DFT results

orthorhombic IrAl2 in Immm, orthorhombic / DFT (LDA) / enthalpy of formation: -0.8 eV atom⁻¹
monoclinic Tl3In2Cl2Br3 in Cm, monoclinic, under biaxial strain of +2.4% in the (001) plane / DFT-PBEsol / atomic volume: 34 Å³/atom
MnP-type PtGe in Pnma, orthorhombic, under biaxial strain of -1.5% in the (001) plane / HSE12s / calculated bandgap: 0.0 eV; vs lab value: unstrained PtGe (B31, Pnma): band gap = 0 eV (a metal, no gap)
tetragonal YCuNiP2 in I-4m2, tetragonal / PET-OMat-S (machine-learned potential) / atomic volume: 15 Å³/atom
hexagonal ZrMoSi in P-62m, hexagonal / DFT (LDA) / near-Fermi-level density of states (DOS, window half-width ≈ 0.2 eV): 1.059 states/eV per atom
orthorhombic YZrIr2Al in F222, orthorhombic / mBEEF / atomic volume: 20 Å³/atom
tetragonal RhPtAl2 in P4/mmm, tetragonal / MACE-MPA-0 (machine-learned potential) / lowest q = 0 optical phonon frequency ν_opt (minus sign if imaginary): 71.03 cm⁻¹
cubic Nb2MoRu in Fm-3m, cubic / DFT-PBEsol (remark: without LO-TO splitting) / maximum zone-center phonon frequency (no LO-TO splitting): 229 cm⁻¹
tetragonal LiBaAlSb2 in I-4m2, tetragonal / DFT (r2SCAN) / enthalpy of formation: -0.8 eV atom⁻¹
monoclinic Ta2VMnCo2 in C2/m, monoclinic / PET-OMat-S (machine-learned potential) / enthalpy of formation: -0.3 eV atom⁻¹
tetragonal MgBeSe2 in I-42d, tetragonal / DFT-PBEsol / c13: 50.86 GPa / c33: 71.58 GPa / c44: 38.57 GPa / Poisson's ratio (Hill): 0.309 / polycrystalline longitudinal sound velocity: 5.087 km/s / isotropic aggregate VS: 2.673 km/s
orthorhombic Ta3Mo5 in Cmmm, orthorhombic / EAM (force field) (remark: without LO-TO splitting) / maximum zone-center phonon frequency (no LO-TO splitting): 252 cm⁻¹
monoclinic MgGa4O7 in C2/c, monoclinic / PBEsol+D3(BJ) (remark: doubtful: it includes the strain energy of another functional's geometry) / enthalpy of formation: -2.1 eV atom⁻¹
rhombohedral B7P2As3Sb2 in R3m, rhombohedral / DFT-PBEsol (remark: doubtful: the gap is so narrow that the bands may be inverted) / electron effective mass: 0.33 m₀
tetragonal Sr2CaSbCl3 in P4/mmm, tetragonal / rMGGAC (remark: doubtful: the run may have ended in a false, metastable or unconverged electronic or spin state) / electron effective mass: 0.49 m₀
monoclinic NbAl in P21/m, monoclinic, keeping the VAl lattice / r2SCAN+rVV10+SOC / near-Fermi-level density of states (DOS, window half-width ≈ 0.2 eV): 0.549 states/eV per atom / average electron speed at the Fermi level: 4.273 10⁵ m/s